Task: estimate the rev-vdW-DF2 on r²SCAN+rVV10 geometries result for single In adatom on a free-standing pristine 1T-PtSe₂ monolayer (remark: not checked against measurements).
Answer: barrier to pass through the sheet from its deepest site 1.93 eV

Q: What does RPBE on r²SCAN+rVV10 geometries give for an isolated Ti atom on unsupported graphene with a divacancy whose rim has 4 C sites occupied by O (remark: not checked against measurements; leaving the opening costs more; a lower state that displaces an atom of the sheet isn't counted)?
A: The barrier to pass through the sheet from its deepest site is 2.99 eV.

Q: What does r²SCAN+rVV10 give for Pt/GaSe monolayer with one upper-face Se monovacancy (one Pt atom, no substrate) (remark: not checked against measurements; the path crosses beside the opening)?
A: The barrier to pass through the sheet from its deepest site is 3.77 eV.

Q: What does r²SCAN+rVV10 give for one Zr atom on free-standing pristine monolayer 1H-MoSe2 (remark: not checked against measurements; assumes that the spin changes freely; a lower state that displaces an atom of the sheet isn't counted)?
A: The barrier to pass through the sheet from its deepest site is 1.15 eV.

Q: What does HSE06+rVV10 on r²SCAN+rVV10 geometries give for one Rh atom on free-standing graphene with a divacancy whose 4 rim atoms each carry one H (remark: not checked against measurements; leaving the opening costs more)?
A: The barrier to pass through the sheet from its deepest site is 0.88 eV.

Q: What does rev-vdW-DF2 on r²SCAN+rVV10 geometries give for one Ca atom on free-standing pristine monolayer 1T-SnS2 (remark: not checked against measurements)?
A: The barrier to pass through the sheet from its deepest site is 2.78 eV.

Q: What does HSE06+rVV10 on r²SCAN+rVV10 geometries give for Ir/InSe monolayer with one upper-face Se monovacancy (one Ir atom, no substrate) (remark: not checked against measurements)?
A: The barrier to pass through the sheet from its deepest site is 3.50 eV.

Q: What does HSE06+rVV10 on r²SCAN+rVV10 geometries give for lone chromium atom on a free-standing one-layer 1T-SnS₂ membrane with one missing S atom in the top face (remark: not checked against measurements; a lower state that displaces an atom of the sheet isn't counted)?
A: The barrier to pass through the sheet from its deepest site is 2.25 eV.

Task: estimate the r²SCAN+rVV10 result for one Ru atom on defect-free freestanding single-layer InSe (remark: not checked against measurements; may not be converged).
Answer: barrier to pass through the sheet from its deepest site 3.07 eV

Q: What does rev-vdW-DF2 on r²SCAN+rVV10 geometries give for one W atom on free-standing pristine monolayer GaSe (remark: not checked against measurements; the top is a crossing of two electronic states)?
A: The barrier to pass through the sheet from its deepest site is 3.62 eV.

Q: What does r²SCAN+rVV10 give for single Co atom on suspended pristine single-layer 1H-WSe₂, 4% biaxial tension applied (remark: not checked against measurements)?
A: The barrier to pass through the sheet from its deepest site is 1.11 eV.

Q: What does r²SCAN+rVV10 give for single Sc adatom on a free-standing pristine 1T-PtS₂ monolayer (remark: not checked against measurements)?
A: The barrier to pass through the sheet from its deepest site is 2.21 eV.